Calculations on (110) cleavage with H occupying interstitial sites on the fracture plane in InP [F-43m] (4.05 H nm⁻² = 1 H per 2D primitive cell, cell charge q = 0, layer spacing d = 2.09 Å at the cut, both sides (In + P)-terminated) with PBEsol on rescaled r2SCAN geometries (remark: not checked against measurements; may be of another magnetic state) yield a change in the relaxed work of separation per H atom (its segregation energy from the crystal to the new surface, negative if it embrittles) of -1.00 eV, a relative change in the relaxed work of separation (from the pure crystal's) of -47.6 % and a relaxed work of separation (both faces together) of 0.725 J/m².

Calculations on the gas-phase reaction HfI4 + Si(CH3)(OSiH3)3 → Hf(CH3)I3 + SiI(OSiH3)3 (second reactant: a molecular model of a methyl; surface modeled: a low-k organosilicate) with PW6B95-D3(BJ)//ωB97X-D3(BJ) (remark: not checked against measurements; another of the model's groups binds in the highest saddle, which may lie too low) yield an activation enthalpy at 298 K (from separated reactants, singlet path) of 113.9 kJ/mol.

With ωB97M(2)//PBE0-D3(BJ), we obtain for the gas-phase reaction Al(C2H5)2F → AlH(C2H5)F + C2H4 (remark: the same calculation in ωB97M-V missed its lab check) a reaction enthalpy at 298 K of 122.7 kJ/mol.

Calculations on an O atom (in C5MoO5; bonded to C; O-C 1.15 Å; one of 3 alike) of reacted Mo(CO)6 (split into C5MoO5 (on Si) and CO (on Si)) on pristine p(2×2)-reconstructed Si(100) with buckled dimers (adsorbate coverage of 0.85 per nm²) with r2SCAN+rVV10 (remark: other products may be lower) yield a height above the adsorbate-free surface's top heavy atom of 1.9 Å.

With PBE0-D3(BJ), we obtain for the gas-phase reaction InH2(tBu) → InH2 + tBu a In-C distance to the leaving ligand in the reactant of 2.194 Å, a total Wiberg-Mayer bond order to the leaving ligand of 0.80, a relaxed force constant of the bond that breaks of 167 N/m, a Bader charge on the leaving ligand in the reactant of -0.36 e and an electronic dissociation energy to unrelaxed fragments of 248 kJ/mol.

With transition-state theory with Eckart tunneling on PBE0-D3(BJ)//ωB97X-D3(BJ), we obtain for the gas-phase oxidative-addition pathway from Ru(CO)₃ + N₂H₄ to Ru(NH₂)₂(CO)₃ (remark: the same calculation in ωB97M-V missed its lab check on rates; spin-contaminated; a lower saddle may exist; may be far slower at low pressure) a log10 of the rate constant in cm³ molecule⁻¹ s⁻¹ (100 °C, high-pressure limit) of -13.9, a log10 of the rate constant in cm³ molecule⁻¹ s⁻¹ (200 °C, high-pressure limit) of -14.1, a log10 of the rate constant in cm³ molecule⁻¹ s⁻¹ (300 °C, high-pressure limit) of -14.2 and a log10 of the rate constant in cm³ molecule⁻¹ s⁻¹ (400 °C, high-pressure limit) of -14.2.

Calculations on C incorporated on the As sublattice (CAs) in zinc-blende BAs with hybrid DFT (HSE06) yield a distance from the C atom to its nearest neighbour, B (charge -1) of 1.72 Å and a displacement of the C atom from the lattice site (charge -1) of 0.02 Å.

With optB88-vdW//rev-vdW-DF2, we obtain for scission of surface-bound Al(C₂H₅)Cl₂ into surface-bound AlCl₂ and C₂H₅ on the Al termination of θ-CuAl₂(001) (remark: the same calculation in rev-vdW-DF2 missed its lab check) an activation barrier from the adsorbed reactant of 0.71 eV and an energy of the transition state relative to the gas-phase reactant of -1.06 eV.